Simulation summary

Q: What does HSE06 give for the (010) surface of WIrCo2 in Cmcm, no. 63 (8.9 Å thick film)?
A: The N(E) within ~0.2 eV of EF is 0.420 states/eV per atom, the spin polarization P close to the Fermi level is -19.08 % and the max. atomic spin moment ms is 1.854 Bohr magnetons.

Q: What does LDA give for Ge_As in Sc4AsS2 in P2_1/m, no. 11 (site fraction 1/4)?
A: The N(E) within ~0.4 eV of EF is 0.628 states/eV per atom.

Task: estimate the LDA result for Sn_Sb in In2Ga2As3Sb in Fmm2, no. 42 (site fraction 1/4) (remark: doubtful: it includes the strain energy of another functional's geometry).
Answer: substitutional energy 0.85 eV

Task: estimate the r2SCAN result for neutral V_Ni (next to 12 Ni) in Ni7Sn in Fm-3m, no. 225 (cell size N_atoms = 32).
Answer: N(E) within ~0.4 eV of EF 0.963 states/eV per atom, spin polarization P close to the Fermi level -65.08 %, total magnetization of the cell 14.48 Bohr magnetons and max. atomic spin moment ms 0.963 Bohr magnetons